Calculated properties

compound	space group	system	theory	remark	result
the reaction SiH3F* → SiH3* + F* on Si-terminated NiSi2(111)	-	-	RPBE//rev-vdW-DF2	not checked against measurements	reaction energy (each species adsorbed separately) -0.74 eV
dried amorphous SiO2 surface with strained, exposed Si and a free OH density of 1.4 nm⁻²	-	N atom (bonded to 2 H and N) of intact adsorbed N2H4, 0.69 nm⁻² coverage	PBEsol ΔSCF on r2SCAN+rVV10 geometries	not checked against measurements; one small patch, and a learned potential made the glass; the surface is metastable, as it has a lower form	core-level N 1s binding-energy shift (relative to N bonded to 2 H and N in gaseous N2H4) 0.98 eV
cleavage of the Ni(NH2)–NH2 bond in gas-phase Ni(NH2)2	-	-	PBE0-D3(BJ)//ωB97X-D3(BJ)	not checked against measurements	bond dissociation energy at 0 K 3.33 eV
amorphous In-Zn oxide (In:Zn = 1:1)	-	In atom (bonded to 6 O; 3.95 Å from the defect) at an O vacancy (charge 0; the missing O was bonded to 1 In and 3 Zn; nearest metals In at 1.5 Å, Zn at 1.7 Å, Zn at 2.4 Å, Zn at 2.4 Å and In at 3.4 Å)	HSE06 on r2SCAN geometries	such values missed their lab check, which had only other elements; a learned potential made the glass	quadrupole coupling C_Q of ¹¹⁵In 116 MHz
InGaZnO4 quenched into the amorphous state at 3 K ps⁻¹	-	Ga atom (bonded to 4 O; 3.35 Å from the defect) at an O vacancy holding one H (charge -1; as H on metal; the missing O was bonded to 2 In, 1 Ga and 1 Zn; nearest metals In at 1.3 Å, In at 2.1 Å, Ga at 2.3 Å, Zn at 2.7 Å and Ga at 3.4 Å)	DFT (r2SCAN)	such values missed their lab check; a learned potential made the glass; metals trap two of the electrons, and in HSE06 such forms are almost never as stable as charge +1	quadrupole coupling C_Q of ⁷¹Ga -21.0 MHz; field-gradient asymmetry η 0.72
amorphous Ga-Zn-O with Ga:Zn = 2:1	-	O atom (neighbours Ga at 1.89 Å (which has 4 O), Ga at 1.91 Å (4 O), Zn at 2.11 Å (4 O), Zn at 2.20 Å (4 O)), defect-free quenched configuration #2	DFT (r2SCAN)	not checked against measurements; a learned potential made the glass	initial-state O 1s binding-energy shift (relative to its element's mean in the defect-free film) 0.70 eV
the gas-phase dissociative electron attachment e⁻ + Ga(NH2)3 → Ga(NH2)2⁻ + NH2	-	-	CCSD(T)//ωB97X-D3(BJ)	not checked against measurements	thermochemical threshold energy at 0 K 2.39 eV
zirconium(III) nitride	Fm-3m, no. 225	randomly placed O atoms on N sites, N-site fraction 12%, overall site fraction 5.8/100	DFT (PBEsol)	-	shortest distance from O to the nearest O 3.11 Å; shortest distance from O to the nearest N 3.15 Å; shortest distance from O to the nearest Zr 2.27 Å; shortest distance from N to the nearest N 3.18 Å; shortest distance from N to the nearest Zr 2.19 Å; shortest distance from Zr to the nearest Zr 3.08 Å
gas-phase ion-pair formation e⁻ + InMe3(C2H4) → InMe2(C2H4)⁺ + CH3⁻ + e⁻	-	-	B2GP-PLYP-D3(BJ)//ωB97X-D3(BJ)	not checked against measurements	thermochemical threshold energy at 0 K 8.10 eV
wurtzite AlN	P63mc	C on N's site next to interstitial H, charge 0, atom: C with 1 H at 1.09 Å and 4 Al at 1.94 to 1.99 Å, part of the defect	DFT (r2SCAN)	-	Bader charge of C (ground state) -2.27 e
MnP-type rhodium monogermanide	-	geometry optimized at the r²SCAN level, axis convention b < a < c	hybrid DFT (HSE06)	-	ballistic conductance per area (across the (111) plane) 0.656 ×10¹⁵ S/m²
amorphous oxide with a metal composition of In:Ga:Zn = 5:1:3	-	O atom (bonded to 2 In and 2 Zn; 3.92 Å from the defect) at interstitial H (charge +1; as a hydroxyl; nearest metals In at 2.5 Å, In at 2.6 Å, In at 2.7 Å, In at 2.7 Å and In at 3.0 Å)	DFT (r2SCAN)	such values missed their lab check; a learned potential made the glass	quadrupole coupling C_Q of ¹⁷O -1.40 MHz; field-gradient asymmetry η 0.29